Computed values

r2SCAN+rVV10 run on clean (0001) surface of titanium, surface Ti atom (bonded to 12 Ti, and to Hf of the adsorbate; 0.6 Å below the adsorbate-free surface's top heavy atom) beside reacted HfCl4 (split into Cl2Hf (on Ti) and 2 × Cl (on Ti)), θ = 0.84 nm⁻² (remark: other products may be lower) finished: shortest Ti-Ti bond distance = 2.56 Å, length of the longest titanium–titanium bond = 3.67 Å, length of the Ti-Hf bond to the adsorbed species = 2.48 Å